| Crystal | Space group | System | Theory | Remark | Result | lab value |
|---|---|---|---|---|---|---|
| GaAs/AlxGa1−xAs (x = 0.3125) heterojunction, (001) orientation, at the in-plane lattice constant of GaAs | - | - | HSE06+SOC | - | CBO (Al0.3125Ga0.6875As relative to GaAs) 0.233 eV; VBO (GaAs relative to Al0.3125Ga0.6875As) 0.180 eV; theoretical bandgap of GaAs 1.30 eV; theoretical bandgap of Al0.3125Ga0.6875As 1.72 eV | - |
| single-layer MoTe2/Hf(10-10) interface | - | - | r2SCAN+rVV10 with HSE06 band edges | this method failed a lab check: a barrier's change between two contacts, against spectra | Schottky barrier height for electrons 0.747 eV; Schottky barrier height for holes 0.629 eV | - |
| PtGe(011) deposited on MgTe2O5(010) | - | - | r2SCAN+rVV10 | this method failed a lab check: work of separation | work of separation 0.682 J m⁻² | - |
| amorphous Sc0.6Ti0.4O1.7 on 4H-SiC | - | - | r2SCAN meta-GGA | a learned potential made the glass | gate dielectric density 3.52 g cm⁻³; optical dielectric constant of the insulator 4.29 | - |
| Ti3InN(100) deposited on BaMoO3(100) | - | - | r2SCAN+rVV10 | - | work of separation 5.36 J m⁻²; minimum distance across the interface d_min 1.96 Å; contact potential difference Φ(Ti3InN) − Φ(BaMoO3) 0.363 eV | - |
| Pm-3m TiIr3(110) on I-42d CuGaSe2(110) | - | - | r2SCAN+rVV10 | - | minimum distance across the interface d_min 2.37 Å; interface dipole barrier 0.0316 eV | - |
| PtSi/AlP(110) | - | - | r2SCAN with HSE06 band edges | this method failed a lab check: a barrier's change between two contacts on one III–V crystal; this method failed a lab check: a barrier's change between two nitrides or other such compounds on Si or Ge | Schottky barrier height for electrons 0.893 eV; Schottky barrier height for holes 1.36 eV | - |
| Sr4P2O(001) on ZnO(10-10) | - | - | r2SCAN+rVV10 with HSE06 band edges | - | VBO (Sr4P2O relative to ZnO) 2.28 eV; CBO (Sr4P2O relative to ZnO) 1.66 eV | - |
| Ir(111) on TiO2(110) (rutile structure) | - | - | r2SCAN+rVV10 | - | film–substrate separation 1.96 Å | - |
| LaNbO4(010) on BaMoO4(112) | - | - | r2SCAN+rVV10 with HSE06 band edges | - | VBO (LaNbO4 relative to BaMoO4) 0.413 eV; CBO (LaNbO4 relative to BaMoO4) 0.150 eV | - |
| Ni2Ir | Cmcm, orthorhombic | - | r2SCAN meta-GGA | - | ΔH_f 0.03 eV atom⁻¹ | - |
| Nb3Si2(110) contact to CaSb2O6(10-11) | - | - | r2SCAN+rVV10 with HSE06 band edges | this method failed a lab check: a barrier's change between two metals on one substrate | Schottky barrier height for electrons 0.578 eV; Schottky barrier height for holes 4.23 eV | - |
| BiNbO4 | Pnna | (101) surface | r2SCAN meta-GGA | - | E_surf 0.71 J m⁻² | - |
| Al0.8125Ga0.1875N/In0.0625Al0.9375N on AlN(10−10) | - | - | HSE06+SOC | - | CBO (In0.0625Al0.9375N relative to Al0.8125Ga0.1875N) -0.115 eV; theoretical bandgap of Al0.8125Ga0.1875N 5.14 eV; theoretical bandgap of In0.0625Al0.9375N 5.04 eV | - |
| In0.25Al0.375Ga0.375N/GaN heterojunction, (10−10) orientation, at the in-plane lattice constant of GaN | - | - | HSE06+SOC | - | CBO (GaN relative to In0.25Al0.375Ga0.375N) 0.257 eV; theoretical bandgap of In0.25Al0.375Ga0.375N 2.95 eV; theoretical bandgap of GaN 3.22 eV | - |
| InP(110) deposited on zinc-blende BN(110) | - | - | r2SCAN+rVV10 | - | work of separation 0.264 J m⁻²; minimum distance across the interface d_min 2.11 Å; interface dipole barrier -0.550 eV | - |
| Ac2O3(01-11) deposited on Si(100) | - | - | r2SCAN+rVV10 | - | work of separation 1.47 J m⁻²; minimum distance across the interface d_min 1.67 Å; interface dipole barrier -2.33 eV | - |
| zinc in copper at 700 K | - | - | r2SCAN meta-GGA | - | segregation free energy at grain boundaries (ΔF_seg) -0.138 eV; GB segregation energy at the energetically preferred site -0.183 eV; misfit volume ΔV 1.91 Å^3 | - |
| MgO(001) (rock salt type) covered by Pd(111) | - | - | r2SCAN+rVV10 | this method failed a lab check: a work of adhesion's change between two substrates | work of separation 1.03 J m⁻²; min(W_sep, 2γ_metal) 1.03 J m⁻²; Young's contact angle 117 degrees | Pd on MgO: work of adhesion = 1.34 J/m² ((100) face, solid metal particles, ultrahigh vacuum, GISAXS particle shape) |
| Al0.3125Ga0.6875As0.9375Sb0.0625/InxGa1−xAs (x = 0.625) heterojunction, (001) orientation, at the in-plane lattice constant of In0.1875Ga0.8125As | - | - | HSE06+SOC | - | CBO (In0.625Ga0.375As relative to Al0.3125Ga0.6875As0.9375Sb0.0625) -0.649 eV; VBO (Al0.3125Ga0.6875As0.9375Sb0.0625 relative to In0.625Ga0.375As) -0.202 eV; theoretical bandgap of Al0.3125Ga0.6875As0.9375Sb0.0625 1.43 eV; theoretical bandgap of In0.625Ga0.375As 0.580 eV | - |
| HfO2(001) (baddeleyite structure) covered by CuAu(101) | - | - | r2SCAN+rVV10 with HSE06 band edges | - | Schottky barrier height for electrons 1.92 eV | - |
| AgScSe2(10-12) deposited on ScBO3(10-14) | - | - | r2SCAN+rVV10 | - | work of separation 1.11 J m⁻²; minimum distance across the interface d_min 2.10 Å; interface dipole barrier 0.471 eV | - |
| P-4m2 InGaP2(001) [zincblende (100)] on P4/nmm BiOF(001) | - | - | r2SCAN+rVV10 | - | work of separation 0.461 J m⁻²; minimum distance across the interface d_min 2.06 Å; interface dipole barrier 1.25 eV | - |
| MgAl2Se4(0001) deposited on RbLaO2(10-11), coincidence cell 2 | - | - | r2SCAN+rVV10 | - | work of separation 0.178 J m⁻²; minimum distance across the interface d_min 3.32 Å; interface dipole barrier 0.623 eV | - |
| Im-3m Li(100) on P21/c Pd7Se2(001) | - | - | r2SCAN+rVV10 | - | minimum distance across the interface d_min 2.36 Å; contact potential difference Φ(Li) − Φ(Pd7Se2) -1.88 eV | - |
| Fm-3m Rh(110) on Pna21 MgSiN2(010) | - | - | r2SCAN+rVV10 | this method failed a lab check: work of separation | work of separation 2.37 J m⁻² | - |
| CdTe(100) deposited on HfGeO4(001) | - | - | r2SCAN+rVV10 | - | work of separation 0.444 J m⁻²; minimum distance across the interface d_min 2.41 Å; interface dipole barrier 0.125 eV | - |
| Fm-3m Ar(100) on Fm-3m CaO(100) | - | - | r2SCAN+rVV10 | - | work of separation 0.132 J m⁻²; minimum distance across the interface d_min 3.29 Å; interface dipole barrier -0.354 eV | - |
| MgO(100) deposited on PbBrF(001) | - | - | r2SCAN+rVV10 | - | work of separation 0.294 J m⁻²; minimum distance across the interface d_min 3.16 Å; interface dipole barrier -0.0350 eV | - |
| TiN(110) (rock salt type) covered by Pt3Sn(111) | - | - | r2SCAN+rVV10 | - | film–substrate separation 2.24 Å | - |
| Al(100) deposited on SrZn2P2(10-11) | - | - | r2SCAN+rVV10 | this method failed a lab check: work of separation | work of separation 0.744 J m⁻² | - |
| CoAl(110) on N-ended Ta2N(0001) (ε-Fe2N structure) | - | - | r2SCAN+rVV10 | - | work of separation 2.39 J m⁻²; min(W_sep, 2γ_metal) 2.39 J m⁻²; Young's contact angle 96.1 degrees; film–substrate separation 1.45 Å | - |